Computed values

Al2BaO6Ti (P4/mmm), same cell size and shape as BaAl2HfO6 by rSCAN → mean electron mass 1.07 m_e
AlBiO6Sc2 (R3) by LDA → mean electron mass 0.76 m_e